HSE06+D3 gives monoclinic NbReO4Cl4 (Cm, No. 8) an energy of formation of -1.50 eV per atom.